Calculations on erbium on the indium site in cubic indium aluminum phosphide (InAl3P4) (space group P-43m) (ordered phase of the alloy) with DD-RSH-CAM yield an Er–P nearest-neighbour bond length for charge 0 of 2.63 Å and a displacement of Er from the lattice site in charge state 0 of 0.02 Å.